First-principles data

According to HSE06, LuSI (Pmmn) has a calculated direct band gap of 3.48 eV. According to HSE06, CdIn2Te4 (I4/m) has a calculated direct band gap of 1.20 eV. As measured, CdIn2Te4 (I-4) has a smallest direct gap of 1.25 eV (293 K, unpolarized, optical absorption). According to r2SCAN+rVV10, Al₂HgTe₄ (I4̄2m, no. 121) has a calculated direct band gap of 1.75 eV. According to r2SCAN, Zn2GaTe2SeI (Cm) has a calculated direct band gap of 1.79 eV. At the HSE06 level, SbOF₃ (P4₂/mnm, no. 136) shows a calculated direct band gap of 4.41 eV. According to HSE06, TlNa₂SbSe₃ (P2₁3, no. 198) has a calculated direct band gap of 2.15 eV. According to HSE06, ZrCs₂I₂Cl₄ (I4/mmm, no. 139) has a calculated direct band gap of 3.50 eV. At the HSE06 level, CuTlKCl₃ (Cmcm, no. 63) shows a calculated direct band gap of 3.16 eV.